Simulation summary

DFT-r2SCAN gives a random solid solution of Hf₂Si₀.₂₅Ga₀.₇₅ (#140) a mean atomic volume of 19.3 Å³/atom.
DFT-r2SCAN gives a random alloy of Mg1.762Pd0.238Si (Fm-3m) a mean atomic volume of 20.4 Å³/atom.
r²SCAN+rVV10 predicts that NiTeSe4 (C2/m) has a mean atomic volume of 22.7 Å³/atom.
r²SCAN+rVV10 predicts that monoclinic Ga1 N1 Sr6 (#12) has a mean atomic volume of 38.8 Å³/atom.